low-density a-InGaZnO4 (ρ = 5.53 g/cm³), O atom (bonded to 2 Ga and 1 Zn; 3.36 Å from the defect) at interstitial H (charge -1; as H on metal; nearest metals Ga at 1.7 Å, Ga at 2.0 Å, Zn at 2.9 Å, Ga at 2.9 Å and Ga at 3.4 Å) / LAK on r2SCAN geometries (remark: such values missed their lab check; a learned potential made the glass; usually not the lowest form at this charge; includes a lasting rearrangement of the glass) / ¹⁷O C_Q 4.11 MHz